[r²SCAN with HSE06 band edges] BaLa2PdO5 (space group P4/mbm), nitrogen-on-oxygen substitution, Wyckoff site 8k, x = 0.36, y = 0.86, z = 0.24: (0/-) charge transition level above the VBM = 1.84 eV, (0/-) charge transition level below the CBM = 2.43 eV
[r²SCAN with HSE06 band edges] SrWON2 (space group P1), oxygen antisite on the nitrogen site, Wyckoff 1a, (x, y, z) = (0.51, 1.01, 0.51), μi fixed by the compound's decomposition products: ΔEf(q = +1) with the Fermi energy at the VBM = -1.03 eV, ΔEf(q = 0) with the Fermi energy at the VBM = 0.37 eV
[DFT (r2SCAN)] Be2Sn2AsP3 (space group C2), (11-1)-oriented surface, P termination above BeSn, from the bulk band edges: conduction band minimum below the vacuum level = 4.27 eV
[DFT (r2SCAN)] (YxDy1−x)2O3 (x = 0.75) (space group Ia-3), chemically disordered alloy: volume = 14.9 A^3/atom
[DFT (r2SCAN)] Sc4TeS2 (space group Cmcm): dNN(Sc–S) = 2.48 angstrom, dNN(Sc–Te) = 2.90 angstrom
[hybrid DFT (HSE06)] TiSn3O8 (space group Immm), F on O's site, site 8m at 0.24 0 0.19 (remark: further charges may be stable): (+/0) charge transition level above the VBM = 3.14 eV, (+/0) charge transition level below the CBM = 0.64 eV
[hybrid DFT (HSE06)] GaNbO4 (gallium niobate) (space group C2/m), oxygen monovacancy, 4i position, fractional coordinates 0.14, 0, 0.02: (2+/0) charge transition level above the VBM = 3.55 eV, (2+/0) charge transition level below the CBM = 1.57 eV, (0/-) charge transition level above the VBM = 3.99 eV, (0/-) charge transition level below the CBM = 1.13 eV
[DFT (r2SCAN)] Tb3Co11B4 (space group P6/mmm), (0001)-oriented surface, 3 Co termination above TbB2, 3 Co and TbB2 and, on the other side, TbCo2 termination above 3 Co: mean E_surf = 2.14 J/m^2, mean direction-averaged surface stress (tensile positive) = 0.3 N/m